Computed values

trigonal ScAl₅N₆ (P31m, no. 157)
functional: GGA-PBEsol
remark: without LO-TO splitting
highest optical phonon frequency at Γ: 747 cm⁻¹

monoclinic ordered Ga₀.₆Al₀.₄P₀.₄Sb₀.₆ (Cm, no. 8)
functional: GGA-PBEsol
remark: without LO-TO splitting
highest optical phonon frequency at Γ: 405 cm⁻¹